| crystal | space group | theory | result |
|---|---|---|---|
| Ti-Fe-Ir compound Ti₂FeIr | P4/mmm | r2SCAN meta-GGA | volume 14.1 Å³ per atom |
| potassium strontium antimonide KSrSb | F4̄3m | r2SCAN meta-GGA | relative energy of the ZrBeSi-type form -57 meV per atom |
| CoTi2WN5 | Cmme | r2SCAN meta-GGA | formation energy -0.81 eV per atom |
| thallium silver selenide TlAgSe | Pnma | r2SCAN meta-GGA | calculated band gap 0.90 eV |